Calculated properties

[r2SCAN+rVV10] HfSiO4 with an amorphous structure, reaction Si-O + H2S → Si-SH + H-O of one molecule with one Si-O bond, at one 1.62 Å bond picked as typical, with the attacked Si bonded to 4 O, and the leaving O to 2 Si at an angle of 138° to the bond, in the product (remark: a learned potential made the glass; other bonds change too): attacked-Si Bader charge = 3.13 e, QTAIM charge of the leaving O atom = -1.46 e, Bader charge on the S atom of the molecule = -0.66 e, q_Bader(transferred H) = 0.62 e